Calculated properties

Within DFT-HSE06, Mn3O4F2 (space group P-1) is found to have a calculated E_gap of 2.27 eV. BaZnH4 (space group I4_1/amd) was studied in DFT-HSE06, where its calculated E_gap equals 2.94 eV. HfTa2P (space group Cmcm) was studied in DFT-r2SCAN, where its calculated E_gap equals 0.00 eV. NbV3O8 (space group Cm) was studied in DFT-HSE06, where its calculated E_gap equals 2.22 eV. ThRhAs (space group P6_3mc) was studied in DFT-HSE06, where its calculated E_gap equals 0.00 eV. Within DFT-r2SCAN, Ba2Pd6SnSi (space group C2/m) is found to have a calculated E_gap of 0.00 eV. Sr5AgO6 (space group C2/m) was studied in DFT-HSE06, where its calculated E_gap equals 1.50 eV. When HgCr2S4 (Fd-3m) is measured, the optical gap is 1.4 eV (spinel, 298 K). spinel HgCr2S4 was studied in DFT-HSE06, where its calculated E_gap equals 1.01 eV.